crystal	space group	system	expt.	functional	remark	result
GaAl5P6	C222, #21	Al_P (q = 0) (next to 3 Al and 1 Ga), supercell size: 24 atoms	-	GGA-PBE	doubtful: the moment doesn't fit the electron count, so bands are partly filled on this k-mesh	total spin moment ms of the cell 0.580 μB; maximum local spin moment 0.051 μB
VMo3N4	P-3m1	neutral B interstitial, 32-atom cell	-	vdW-DF-cx	-	electronic density of states near the Fermi level (within about 0.4 eV) 0.467 states/eV per atom
ordered Ga2Te2.5S0.5	P1, #1	-	-	GGA-PBE	-	D_calc 4.976 g/cm³; mean nearest-neighbor separation 2.535 Å; a 7.263 Å; b-axis lattice constant 7.343 Å; unit-cell edge length c 7.866 Å; average distance between S and its 2 nearest neighbours 2.393 Å
SrAl4	I4/mmm, #139	(100) facet, film thickness 13.2 Å	-	GGA-PBEsol	-	electronic density of states near the Fermi level (within about 0.2 eV) 0.301 states/eV per atom
Ge2SSe	P21/m	sheet, 1 layer	-	GGA-PBE	-	hole effective mass (harmonic mean over directions) 0.295 m₀
Y2Pd2Pb	P4/mbm, #127	(100) facet, film thickness 7.7 Å	-	r²SCAN	-	mean nearest-neighbor separation 2.867 Å; slab thickness d between the centres of the outermost atoms 5.973 Å; shortest interatomic distance d_min 2.778 Å
Tl2BiSbSe4	C2/m, #12	(010) facet, film thickness 8.4 Å	-	GGA-PBEsol	-	electron affinity (EA) 3.6 eV
AgCuZn2	P4/mmm, #123	(110) facet, film thickness 8.5 Å	-	GGA-PBE	doubtful	electronic density of states near the Fermi level (within about 0.2 eV) 0.334 states/eV per atom
cinnabar-type HgSe	P3121	(10-10) surface, 9.8 Å film	-	r²SCAN+rVV10	doubtful: it includes the strain energy of another functional's geometry	surface energy 0.5 J m-2
wurtzite ZnSe	P6_3mc, #186	H_i (q = 0), supercell size: 36 atoms	undoped ZnSe (wurtzite, P63mc): band gap 2.8 eV (0 K, direct)	HSE06@PBE	doubtful	calculated widest DOS gap near the Fermi level EF 1.276 eV
ordered Mg0.8Zn0.2O	C2/m, #12	Li_Mg (site 1 of 2), x_Li = 25%	-	PBE+D3(BJ)	-	total spin moment ms of the cell 1 μB; maximum local spin moment 0.325 μB
PtSSe	C2/m, #12	nanosheet, 2L	-	rev-vdW-DF2	-	electron affinity (EA) 4.9 eV
Ta2TiC3	I4/mmm, #139	(001) facet, film thickness 13.2 Å	-	GGA-PBEsol	-	surface energy 1.6 J m-2
orthorhombic Ag3Sn	-	(100) facet, film thickness 11.9 Å	-	GGA-PBEsol	-	WF 4.5 eV
SiC	Imm2	neutral Cu interstitial, 30-atom cell	-	GGA-PBE	-	calculated energy gap between occupied and unoccupied states 0.000 eV
Al5PAs4	R3m	(11-20) surface, 8.0 Å film	-	PET-OMat-S (machine-learned potential)	-	surface energy 0.7 J m-2
Ru	Fm-3m, #225	Ni_Ru, 1 out of 27	-	r²SCAN	-	substitution energy E_sub 0.2 eV
YRu3B2	P6/mmm, #191	V_Ru (q = 0), 36 atoms per supercell, pure elements as reference	-	GGA-PBE	doubtful: it includes the strain energy of another functional's geometry	formation energy 2.3 eV
TaMo3N4	-	slab model of the (10-10) surface, thickness ~7 Å, As replacing the outermost N atoms	-	GGA-PBEsol	-	electronic density of states near the Fermi level (within about 0.2 eV) 0.633 states/eV per atom
Sn4Ge3	C2/m	(001) surface, 18.4 Å film	-	GGA-PBEsol	-	calculated energy gap 0.0 eV
BeHg2Zn2Te5	R3m	-	-	GGA-PBE	-	V/N 31 Å3/atom
CsCrP2Te7	C2	-	-	DFT-LDA	-	maximum local spin moment 2.770 μB
BiCrS2Br2	Pmm2	-	-	rev-vdW-DF2	-	V/N 27 Å3/atom
wurtzite CdS	P6_3mc, #186	(10-10) facet, film thickness 14.3 Å	CdS (P63mc): ionisation energy 7.21 eV	GGA-PBE	-	ionization potential 5.9 eV
SrAgSF	P4/nmm, #129	(100) facet, film thickness 6.1 Å	-	GGA-PBEsol	-	ionization potential 3.7 eV
RuIr5	C2/m, #12	(010) facet, film thickness 12.1 Å	-	DFT-LDA	-	surface energy 3.6 J m-2
ordered Hf0.5Ti0.5N	P4/mmm, #123	-	-	PET-OMAD-S (machine-learned potential)	-	enthalpy of mixing ΔH_mix from the Fm-3m end members HfN and TiN 27.31 meV per atom
SnGeSi2O8	Imm2, #44	V_O (q = 0) (site 3 of 4), supercell size: 36 atoms	-	GGA-PBEsol	-	average outward breathing displacement of the defect's nearest neighbours 0.071 Å; largest host-atom relaxation distance 0.469 Å
rutile TiO2	P42/mnm	(110) surface, 16.2 Å film	-	r²SCAN	-	mean nearest-neighbor separation 1.891 Å; slab thickness d between the centres of the outermost atoms 15.55 Å; shortest interatomic distance d_min 1.806 Å
W2Si3C5	P3m1, #156	-	-	GGA-PBE	-	electronic density of states near the Fermi level (within about 0.4 eV) 0.358 states/eV per atom
ordered Ba0.5Sr0.5F2	R-3m, #166	Y_Ba, 1 out of 4	-	r²SCAN	doubtful	total spin moment ms of the cell 0.119 μB; maximum local spin moment 0.003 μB
TiTaN2	P-3m1	(10-10) surface, 7.6 Å film	-	GGA-PBEsol	-	WF 4.1 eV